First-principles data

CsLaCdTe3 [Cmcm] by r²SCAN+rVV10 => mean Bader charge on cesium atoms 0.79 e, mean Bader charge on lanthanum atoms 1.75 e, mean Bader charge on cadmium atoms 0.48 e, mean Bader charge on tellurium atoms -1.00 e
MnCrNbTi [F-43m] by r2SCAN => mean Bader charge on titanium atoms 1.16 e, mean Bader charge on niobium atoms 0.31 e, mean Bader charge on chromium atoms -0.46 e, mean Bader charge on manganese atoms -1.01 e
Ga4Pt2La3 [C2/m] by r2SCAN => mean Bader charge on lanthanum atoms 1.48 e, mean Bader charge on platinum atoms -1.57 e, mean Bader charge on gallium atoms -0.33 e
HfBaGe2O7 [C2] by r2SCAN => mean Bader charge on barium atoms 1.63 e, mean Bader charge on hafnium atoms 2.78 e, mean Bader charge on germanium atoms 2.48 e, mean Bader charge on oxygen atoms -1.34 e
ZrAtBr3 [Cc] by r²SCAN+rVV10 => mean Bader charge on zirconium atoms 2.13 e, mean Bader charge on astatine atoms -0.36 e, mean Bader charge on bromine atoms -0.59 e
GaPt9Mn2 [P4/mmm] by r2SCAN => mean Bader charge on manganese atoms 1.13 e, mean Bader charge on platinum atoms -0.36 e, mean Bader charge on gallium atoms 1.00 e
Ca2Au3ZnAl4 [P-4m2] by r2SCAN => mean Bader charge on calcium atoms 1.43 e, mean Bader charge on gold atoms -2.68 e, mean Bader charge on zinc atoms -0.70 e, mean Bader charge on aluminum atoms 1.47 e
potassium hexabromoselenate [Fm-3m] by r²SCAN+rVV10 => mean Bader charge on potassium atoms 0.88 e, mean Bader charge on selenium atoms 0.87 e, mean Bader charge on bromine atoms -0.44 e
Cu3PtPd [C2/m] by r2SCAN => mean Bader charge on palladium atoms -0.23 e, mean Bader charge on platinum atoms -0.46 e, mean Bader charge on copper atoms 0.23 e
Al10PdBa3O20 [C2/m] by r2SCAN => mean Bader charge on barium atoms 1.64 e, mean Bader charge on palladium atoms 1.50 e, mean Bader charge on aluminum atoms 2.57 e, mean Bader charge on oxygen atoms -1.60 e
La2Zn3Ga4Al [P-4m2] by r2SCAN => mean Bader charge on lanthanum atoms 1.44 e, mean Bader charge on zinc atoms -0.31 e, mean Bader charge on gallium atoms -0.75 e, mean Bader charge on aluminum atoms 1.03 e
PaNaK2Se4 [P2/m] by r²SCAN+rVV10 => mean Bader charge on potassium atoms 0.80 e, mean Bader charge on sodium atoms 0.86 e, mean Bader charge on protactinium atoms 2.18 e, mean Bader charge on selenium atoms -1.16 e